Crystal  Space group  System  Method  Remark  Result  expt.
TaW3S7Te  P1  neutral sulfur vacancy (V_S) (site 5 of 7), 24-site supercell  r²SCAN+D3(BJ)  -  average nearest-neighbor outward relaxation at the defect site -0.037 angstrom; greatest distance moved by any host atom 0.050 angstrom  -
Pb3SnSSe3  Amm2  neutral Sn-on-S antisite, 32-atom cell  LAK  -  calculated HOMO-LUMO gap 0.000 eV  -
V5PtC2  Immm  -  r2SCAN meta-GGA  -  lattice parameter a 3.037 angstrom; b-axis length 5.469 angstrom; lattice constant c 11.01 angstrom; density ρ 8.608 g/cc; ⟨dNN⟩ 2.159 angstrom; average nearest-neighbor distance around V (CN = 2) 2.090 angstrom  -
Ca3NSb  P6_3/mmc  tellurium-on-antimony substitution (Te_Sb), 1/6 substitution  HSE06 hybrid DFT  doubtful: it includes the strain energy of another functional's geometry  substitution energy E_sub 0.17 eV  -
Ti4Zr2C5  R-3m  neutral Zr-on-Ti antisite (site 1 of 2), 33-atom cell  r2SCAN meta-GGA  -  density of electronic states g(E) within roughly 0.4 eV on either side of the Fermi level 0.456 states/eV per atom  -
MgCu6Al  P-6m2  Hg substituting for Al, 1 in 6  DFT (PBEsol)  -  density of electronic states g(E) within roughly 0.4 eV on either side of the Fermi level 0.300 states/eV per atom  -
Al8C3N4  R-3m  -  r²SCAN+rVV10  -  density of electronic states g(E) within roughly 0.4 eV on either side of the Fermi level 0.087 states/eV per atom  -
In3Ga3As4Sb2  Pmm2  Si substituting for Sb (next to 4 In), 1 in 4  r2SCAN meta-GGA  -  substitution energy E_sub 0.94 eV  -
MgPdAuZn5  C2/m  -  r2SCAN meta-GGA  -  E_f -0.26 eV/atom  -
AgSbSe  Pnma  -  DFT (PBEsol)  -  E_f -0.04 eV/atom  -
Ba2TaRuO6  P4/mmm  nitrogen-on-oxygen substitution (N_O) (next to 2 Ta), 1/24 substitution  DFT-LDA  doubtful: it includes the strain energy of another functional's geometry  substitution energy E_sub 3.18 eV  -
ordered InTe0.5Se0.5  P2/m  -  rev-vdW-DF2  -  V/N 33.3 Å³/atom  -
Ca5Ag4Zn  -  (101) slab, approximately 7 Å thick, {510} in cubic notation  DFT (PBEsol)  -  density of electronic states g(E) within roughly 0.2 eV on either side of the Fermi level 0.626 states/eV per atom  -
ordered Mg0.5Cd1.5Hf2Pt3  Pm  -  PET-MAD-S 1.6 (machine-learned potential)  -  G_Hill 32.08 GPa; Hill-averaged Young's modulus 89.17 GPa; highest Γ-point phonon frequency of the simulation cell 328.3 1/cm; mixing energy relative to Mg2Hf2Pt3 and Cd2Hf2Pt3 in the R3m structure -2.609 meV atom⁻¹; Poisson's ratio νH in the Hill approximation 0.390; polycrystalline longitudinal sound velocity 3.564 km s⁻¹  -
Ba3Rh2O7  I4/mmm  neutral barium vacancy (V_Ba) (12-fold site), 24-site supercell  PBEsol+DMFT  -  maximum dynamically screened moment of a d shell in the paramagnetic state 0.560 μB; largest instantaneous d-electron local moment 1.509 μB  -
ordered Sc0.25In0.5Al0.25N  Amm2  neutral indium vacancy (V_In), 32 atoms per supercell, pure elements as reference  DFT (PBEsol)  -  E_form 6.38 eV  -
SrCo2Ga2 (100) surface  I4/mmm  4.1 Å thick film  r²SCAN+SOC  -  work function 3.30 eV  -
PdNiGe (10-10) surface  P-62m  5.4 Å thick film  HSE06 hybrid DFT  -  work function 4.52 eV  -
ordered SnS0.5Se0.5  R3m  gallium-on-tin substitution (Ga_Sn) (next to 3 S), 1/14 substitution  rVV10  -  substitution energy E_sub 0.24 eV  -
Ba2CdH6  I4/mmm  -  HISS  -  calculated largest gap near EF 2.570 eV; calculated HOMO-LUMO gap 2.570 eV  -
Ag3NO3Se  R3c  -  PBEsol+D3(BJ)  -  calculated largest gap near EF 0.631 eV; calculated HOMO-LUMO gap 0.631 eV  -
Hf2V3Co  R-3m  neutral interstitial boron (B_i), 24-site supercell  r2SCAN meta-GGA  -  density of electronic states g(E) within roughly 0.4 eV on either side of the Fermi level 0.889 states/eV per atom  -
KIO₃  R3c  rubidium-on-potassium substitution, 1 in 6  HSE06 hybrid DFT  -  calculated largest gap near EF 4.295 eV; calculated HOMO-LUMO gap 4.295 eV  undoped KIO3 (P1): optical gap = 4.02 eV (single crystal, 298 K, optical absorption edge)
Al3B2As5  R3m  -  r2SCAN meta-GGA  -  calculated largest gap near EF 0.752 eV; calculated HOMO-LUMO gap 0.752 eV  -
Zr2NbPd  P4/mmm  (110) surface, 9.5 Å film  r2SCAN meta-GGA  -  density of electronic states g(E) within roughly 0.2 eV on either side of the Fermi level 1.122 states/eV per atom  -
Ti3Pd7  C2/m  -  MEAM (force field)  -  lowest ω_opt(Γ) (< 0 if imaginary) 80.37 1/cm  -
Fr2Tl3I5  C2/m  -  r²SCAN+D3(BJ)-ATM  -  electron effective mass m* 0.91 m₀  -
Ti3Nb2C4  C2/m  -  N12  doubtful: it includes the strain energy of another functional's geometry  E_f -0.76 eV/atom  -
In3Au2P5  C2/m  -  r2SCAN meta-GGA  -  density of electronic states g(E) within roughly 0.4 eV on either side of the Fermi level 0.420 states/eV per atom  -
LiScIrSb  F-43m  -  r2SCAN meta-GGA  -  calculated bandgap 1.11 eV  -
ErAgTe2 (001) surface  P-42_1m  9.4 Å thick film  PBEsol+U  -  maximum local spin moment 2.915 μB  -
BaCdBiF  P4/nmm  -  r2SCAN meta-GGA  -  electron effective mass m* 0.18 m₀  -